Simulation summary

Q: What does r2SCAN give for Fe4MnHf (space group F-43m, #216)?
A: The states at Fermi level with spin-orbit coupling is 0.61 per eV per atom and the cohesive energy with spin-orbit coupling is 4.74 eV/atom.

Q: What does r²SCAN+rVV10 give for ZrP2S8 (space group P-4n2, #118)?
A: The volume is 25.3 Å³/atom.

Task: estimate the r²SCAN+U result for NiMgCuF6 (space group P4_2nm, #102).
Answer: volume 11.0 Å³/atom

Q: What does r2SCAN give for Ca6SnO8 (space group Fm-3m)?
A: The electron effective mass is 0.43 m_e.

Task: estimate the r2SCAN result for OsErB4 (space group Pbam, #55).
Answer: states at Fermi level with spin-orbit coupling 0.14 per eV per atom

Q: What does r²SCAN+rVV10 give for Ca3La5Se8 (space group R-3m)?
A: The interband ε2 (3 eV) is 1.0 and the interband ε2 (5 eV) is 7.4.

Q: What does r²SCAN+rVV10 give for K2Ba2US6 (space group C2/m)?
A: The mean Bader charge (K) is 0.82 e, the mean Bader charge (Ba) is 1.47 e, the mean Bader charge (U) is 2.21 e and the mean Bader charge (S) is -1.13 e.

Q: What does r2SCAN give for BaCr10S16 (space group P-1)?
A: The electrons per atom (filled shells, Ba 5p) is 6.0, the band centre from the valence band top (filled shells, Ba 5p) is -12.99 eV, the electrons per atom (filled shells, Cr 3d) is 4.7, the band centre from the valence band top (filled shells, Cr 3d) is -2.16 eV, the electrons per atom (filled shells, S 3p) is 4.7 and the band centre from the valence band top (filled shells, S 3p) is -2.94 eV.

Q: What does r2SCAN give for HfTiMoAu (space group P4mm)?
A: The volume is 17.5 Å³/atom.

Task: estimate the r²SCAN+rVV10 result for SnCuYTe3 (space group Cmcm, #63).
Answer: volume 28.1 Å³/atom

Q: What does r2SCAN give for Ag3Pd2Ca2 (space group C2/m, #12) (remark: metallic, and in good metals electrons carry most of the heat)?
A: The bulk over shear modulus is 3.09, the longitudinal sound speed is 3.80 km/s, the transverse sound speed is 1.81 km/s, the mean sound speed is 2.03 km/s, the Debye temperature is 220 K and the minimum lattice thermal conductivity is 0.55 W/(m K).

Q: What does r2SCAN give for HfCa4N4 (space group P-1, #2)?
A: The bulk modulus is 95 GPa.

Task: estimate the r2SCAN result for Ac2O2Te (space group I4/mmm, #139).
Answer: electron mass (in the ab plane) 0.34 m_e and electron mass (along c) 1.2 m_e

Task: estimate the r2SCAN result for ordered Ni2Ga0.5Al0.5 (space group C2/m, #12).
Answer: nearest neighbours (Ni–Al) 2.47 Å and nearest neighbours (Ni–Ga) 2.47 Å

Q: What does r2SCAN give for Au2Ba5O8 (space group I4/mmm, #139)?
A: The hole mass (in the ab plane) is 2.4 m_e and the hole mass (along c) is 1.6 m_e.

Q: What does r2SCAN give for Ca2GaGe2 (space group P4/mbm)?
A: The nearest neighbours (Ge–Ge) is 2.54 Å, the nearest neighbours (Ga–Ge) is 2.77 Å and the nearest neighbours (Ca–Ge) is 3.01 Å.

Task: estimate the r2SCAN result for Co3CaSi2 (space group P6/mmm, #191).
Answer: nearest neighbours (Co–Si) 2.30 Å and nearest neighbours (Ca–Si) 2.99 Å

Task: estimate the r2SCAN result for Al2In3Zr3 (space group P-62m, #189).
Answer: absorption of a small sphere in water (400 to 700 nm) 12 μm²/μm³ and absorption of a small sphere in water (700 to 1350 nm) 4.4 μm²/μm³

Task: estimate the r²SCAN+rVV10 shifted to the HSE06 gap result for C6H12N2S4 (space group C2/m, #12).
Answer: refractive index at long wavelengths 1.89, electronic permittivity 3.57, refractive index at 589 nm 1.96, birefringence at long wavelengths 0.473, birefringence at 589 nm 0.587 and Abbe number 14

Task: estimate the r2SCAN result for RuNiVGe (space group I-4m2, #119).
Answer: mean Bader basin volume (V) 9.4 Å³, mean Bader basin volume (Ni) 11.6 Å³, mean Bader basin volume (Ru) 16.2 Å³ and mean Bader basin volume (Ge) 13.7 Å³

Task: estimate the r2SCAN result for Sn13Ba3 (space group Amm2, #38).
Answer: nearest neighbours (Sn–Sn) 3.01 Å and nearest neighbours (Ba–Sn) 3.63 Å

Task: estimate the r2SCAN result for Zn6Cu6Sr (space group Immm, #71).
Answer: reflectance (450 nm) 67 %, reflectance (550 nm) 73 %, reflectance (633 nm) 79 % and reflectance (650 nm) 81 %

Task: estimate the r²SCAN+rVV10 result for InY6Si2Se3 (space group C2/m, #12).
Answer: permittivity at 633 nm (ε1) 2.9 and permittivity at 633 nm (ε2) 11

Q: What does r2SCAN give for CuRuSc6 (space group I4/mmm, #139)?
A: The mean Bader charge (Sc) is 0.72 e, the mean Bader charge (Ru) is -2.68 e and the mean Bader charge (Cu) is -1.65 e.